When B-substituted wurtzite AlN (16.7% of all cation sites) with neighboring c-plane cation layers filled one by one (fully relaxed Al₄₀B₈N₄₈ supercell) is calculated with DFT-LDA (remark: not checked against measurements), the lattice constant a is 3.060 Å and the lattice constant c is 4.794 Å.